Calculated properties

We ran r²SCAN+rVV10//rev-vdW-DF2 on the elementary step Hf(NH2)Br2* → HfBr2* + NH2* on HfN(100) with mixed Hf/N termination (remark: the same calculation in rev-vdW-DF2 missed its lab check) and found that its reaction barrier measured from the adsorbed reactant is 1.10 eV.
When CH3N(CH2)CH3* dissociating to CH3N(CH)CH3* + H* on Al/Cu-terminated θ-CuAl2(101) is calculated with rev-vdW-DF2 (remark: this method missed its lab check), the reaction barrier measured from the adsorbed reactant is 1.12 eV.
When the elementary step Ti(N(CH3)2)4* → Ti(N(CH3)2)3* + N(CH3)2* on an H-precovered (13.2 nm⁻²) Si-terminated C54-TiSi2(111) slab (periodic surface cell of 1.82 square nanometres) is calculated with optB88-vdW//rev-vdW-DF2 (remark: the same calculation in rev-vdW-DF2 missed its lab check on clean surfaces' barriers; the surface itself rearranges; the layer rearranges into a lower form than its reference; the layer has a lower arrangement that the search missed; counts from the reactant's rearranged layer; the top may be too high, as its layer is in a higher form than the reactant's; the search may have missed a lower arrangement of the layer; may include a further rebuilding of the surface), the reaction barrier measured from the adsorbed reactant is 1.66 eV.
When Al(C2H5)3* → Al(C2H5)2* + C2H5* on the (110) face of NiAl, Al/Ni-terminated, with 1.2 acac nm⁻² preadsorbed (1.64 nm² cell, acac: acetylacetonate) is calculated with optB88-vdW//rev-vdW-DF2 (remark: the same calculation in rev-vdW-DF2 missed its lab check on clean surfaces' barriers), the reaction barrier measured from the adsorbed reactant is 0.39 eV and the TS energy vs. gas-phase reactant is -1.02 eV.
When the reaction SiCl4* → SiCl3* + Cl* on Si-terminated CoSi2(111) precovered with 3.6 CO per nm² (1.12 nm² cell) is calculated with r²SCAN+rVV10//rev-vdW-DF2 (remark: the same calculation in rev-vdW-DF2 missed its lab check on clean surfaces' barriers), the reaction barrier measured from the adsorbed reactant is 1.43 eV, the TS energy vs. gas-phase reactant is 0.93 eV and the change in transition-state energy from the clean surface, with both energies relative to the gas is 0.28 eV.
When the surface dissociation step CHCOH* + * → CHCO* + H* on Al/Ru-terminated RuAl(110) is calculated with optB88-vdW//rev-vdW-DF2 (remark: the same calculation in rev-vdW-DF2 missed its lab check), the reaction barrier measured from the adsorbed reactant is 0.94 eV and the TS energy vs. gas-phase reactant is -2.35 eV.
When the bond-breaking step HCHO* → HCO* + hydrogen adatom on ruthenium (0001) with a preadsorbed PF3 density of 2.9 nm⁻² (periodic surface cell of 1.02 square nanometres) is calculated with rev-vdW-DF2 (remark: this method missed its lab check on clean surfaces' barriers), the reaction barrier measured from the adsorbed reactant is 0.18 eV, the transition-state energy relative to the separately adsorbed products is 0.54 eV and the change in transition-state energy from the clean surface, with both energies relative to the gas is 0.02 eV.
When the reaction Co(tmeda)Cl2* → Co(tmeda)Cl* + Cl* on Co/Si-terminated CoSi(100) precovered with 3.8 I per nm² (1.56 nm² cell, tmeda: tetramethylethylenediamine) is calculated with optB88-vdW//rev-vdW-DF2 (remark: the same calculation in rev-vdW-DF2 missed its lab check on clean surfaces' barriers; the search may have missed a lower arrangement of the layer), the reaction barrier measured from the adsorbed reactant is 0.41 eV.
We ran optB88-vdW//rev-vdW-DF2 on the dissociation of adsorbed H2 into 2 adsorbed H on Al/Rh-terminated RhAl(110) precovered with H at 13.8 atoms/nm² (periodic surface cell of 1.01 square nanometres) (remark: the same calculation in rev-vdW-DF2 missed its lab check on clean surfaces' barriers; getting through the layer probably has a higher barrier) and found that its reaction barrier measured from the adsorbed reactant is 0.32 eV, its transition-state energy relative to the separately adsorbed products is 0.23 eV and its TS energy vs. gas-phase reactant is 0.25 eV.
When Al(C2H5)2Cl* → Al(C2H5)2* + Cl* over the clean Al-terminated D023-ZrAl3(110) surface is calculated with RPBE//rev-vdW-DF2 (remark: a reactant or product has no intact minimum), the reaction barrier measured from the adsorbed reactant is 0.08 eV and the TS energy vs. gas-phase reactant is -0.42 eV.
We ran optB88-vdW//rev-vdW-DF2 on Al(CH3)3* dissociation to Al(CH3)2* and CH3* on the Al-terminated Al3Ta(110) surface at a precoverage of 7.2 Br nm⁻² (periodic surface cell of 1.4 square nanometres) (remark: the same calculation in rev-vdW-DF2 missed its lab check on clean surfaces' barriers; the surface itself rearranges; the layer rearranges into a lower form than its reference; the layer has a lower arrangement that the search missed; counts from the reactant's rearranged layer; may include a further rebuilding of the surface) and found that its reaction barrier measured from the adsorbed reactant is 0.48 eV.
When the reaction Hf(MeCp)2(CH3)* → Hf(MeCp)2* + CH3* on Si-terminated HfSi(210) (axes b < c < a) is calculated with optB88-vdW//rev-vdW-DF2 (remark: the same calculation in rev-vdW-DF2 missed its lab check), the reaction barrier measured from the adsorbed reactant is 0.99 eV.